First-principles data

| compound | symmetry | case | method | remark | result |
|---|---|---|---|---|---|
| BN | F-43m | C on B's site next to C on B's site, charge -1, spin 1/2, about C1 symmetry, nucleus: B with 4 N at 1.47 to 1.58 Å, 2.86 Å from the atom with the most spin | PBEsol on HSE06 geometries | this charge is never the stable one | isotropic ¹¹B hyperfine coupling constant -6.26 MHz; ¹¹B anisotropic hyperfine constant b (A∥ = a + 2b) 1.46 MHz; ¹¹B quadrupolar coupling constant CQ -0.80 MHz; net spin within the atom's Voronoi cell 0.010 electrons |
| 3C-SiC | F-43m | Al on Si's site next to B on C's site, 3C polytype, charge -1, spin 1/2, about C3v symmetry, nucleus: B with 3 Si at 1.91 Å and 1 Al at 2.13 Å, part of the defect and with the most spin | r2SCAN on HSE06 geometries | in a test radical the isotropic part was over 25% off the all-electron value | isotropic ¹¹B hyperfine coupling constant 43.1 MHz; ¹¹B anisotropic hyperfine constant b (A∥ = a + 2b) 31.9 MHz |
| β-Si3N4 | P63/m | Al on Si's site next to B on Si's site, charge -1, spin 1/2, about Cs symmetry, nucleus: B with 4 N at 1.59 to 1.63 Å, part of the defect, 1.63 Å from the atom with the most spin | PBEsol on HSE06 geometries | - | isotropic ¹¹B hyperfine coupling constant -13.4 MHz; ¹¹B anisotropic hyperfine constant b (A∥ = a + 2b) 1.67 MHz; ¹¹B quadrupolar coupling constant CQ 0.18 MHz; net spin within the atom's Voronoi cell -0.006 electrons |
| magnesium oxide (MgO) | Fm-3m, cubic | vacancy–B complex (Va_Mg–B_Mg), charge 0, spin 1/2, about Cs symmetry, nucleus: B with 3 O at 1.39 to 1.45 Å and 2 Mg at 2.40 Å, part of the defect, 3.34 Å from the atom with the most spin | PBEsol on HSE06 geometries | HSE06, which gave the structure, may spread the hole too far | isotropic ¹¹B hyperfine coupling constant -0.71 MHz; ¹¹B anisotropic hyperfine constant b (A∥ = a + 2b) 0.33 MHz; ¹¹B quadrupolar coupling constant CQ 3.12 MHz; net spin within the atom's Voronoi cell 0.000 electrons |